optB88-vdW gives tetragonal Mo₂CuRh (P4/mmm, tetragonal) a density of states within about 0.2 eV of the Fermi level of 1.057 states/eV per atom and a mean Fermi velocity of 3.470 10⁵ m/s.
r2SCAN gives tetragonal V₂Ru (I4/mmm, tetragonal) a density of states within about 0.2 eV of the Fermi level of 0.697 states/eV per atom, a mean Fermi velocity of 4.279 10⁵ m/s, a shear modulus (Hill average) of 112.1 GPa, a Young's modulus (Hill average) of 293.1 GPa, an elastic constant C11 of 432.1 GPa and an elastic constant C12 of 177.1 GPa.
SCAN gives NbRuIrCo (Pmmm) (at 4.5 GPa) a density of states within about 0.2 eV of the Fermi level of 0.745 states/eV per atom and a mean Fermi velocity of 4.292 10⁵ m/s.
PBEsol gives tetragonal LaPdGa₆ (P4/mmm, tetragonal) (remark: doubtful) a density of states within about 0.2 eV of the Fermi level of 0.297 states/eV per atom.
HSE06 gives Y3Ag2In (P4/mmm) a density of states within about 0.2 eV of the Fermi level of 0.524 states/eV per atom.
LDA predicts that orthorhombic IrAg₃ (Cmmm, orthorhombic) has a density of states within about 0.2 eV of the Fermi level of 0.677 states/eV per atom and a mean Fermi velocity of 4.174 10⁵ m/s.
HISS gives trigonal ordered In₀.₂₅Ga₀.₇₅As₀.₂₅Sb₀.₇₅ (P3m1, trigonal) (at the lattice parameters of InGa₃PSb₃) a density of states within about 0.2 eV of the Fermi level of 0.022 states/eV per atom.
r2SCAN+rVV10 gives trigonal ordered TiSSe₀.₅Te₀.₅ (P3m1, trigonal) a density of states within about 0.2 eV of the Fermi level of 0.380 states/eV per atom.
LDA predicts that trigonal TiSnTe₄ (P3m1, trigonal) has a density of states within about 0.2 eV of the Fermi level of 0.604 states/eV per atom.
r2SCAN predicts that trigonal In₂AlN₂Sb (P3m1, trigonal) (remark: doubtful) has a density of states within about 0.2 eV of the Fermi level of 0.236 states/eV per atom.
MS-PBEl predicts that WRhPt (Imm2) has a density of states within about 0.2 eV of the Fermi level of 0.564 states/eV per atom and a mean Fermi velocity of 5.859 10⁵ m/s.
HSE06 gives Y3C (R-3c) a density of states within about 0.2 eV of the Fermi level of 1.177 states/eV per atom.
r2SCAN+SOC predicts that orthorhombic Ti₂GaGe₃ (Amm2, orthorhombic) (+1.6% (001) biaxial strain) has a density of states within about 0.2 eV of the Fermi level of 0.321 states/eV per atom, an energy relative to the unstrained cell of 7.306 meV/atom and a mean in-plane stress, positive in tension of 4.433 GPa.
rMS-RPBEl gives PtAu5 (Cmmm) (-2.4% biaxial strain in the (100) plane) a density of states within about 0.2 eV of the Fermi level of 0.292 states/eV per atom, an energy relative to the unstrained cell of 9.914 meV/atom and a mean in-plane stress, positive in tension of -4.559 GPa.
LDA predicts that Zr2Bi (I4/mmm) (on the lattice of Ti2Bi) has a density of states within about 0.2 eV of the Fermi level of 0.828 states/eV per atom.
HISS+SOC gives rhombohedral WTiC₂ (R3̄m, rhombohedral) a density of states within about 0.2 eV of the Fermi level of 0.221 states/eV per atom and a mean Fermi velocity of 7.906 10⁵ m/s.